Crystal & Case & Method & Remark & Result \\
\hline
the reaction SiF* + H* → HF* + Si* on Ru(0001) & - & rev-vdW-DF2 & this method missed its lab check & E$_{TS}$ − E$_{IS}$, with the reactants adsorbed separately as the initial state 2.38 eV \\
ALD surface step NH$_3$* + F* → NH$_2$* + HF* on Mo(321) with 7.2 nm⁻² of preadsorbed F & 1.11 nm² cell & r2SCAN+rVV10//rev-vdW-DF2 & the same calculation in rev-vdW-DF2 missed its lab check on clean surfaces' barriers & E$_{TS}$ − E$_{IS}$, with the reactants adsorbed separately as the initial state 1.47 eV; change in apparent activation energy relative to the clean surface, both measured from the gas phase 0.77 eV \\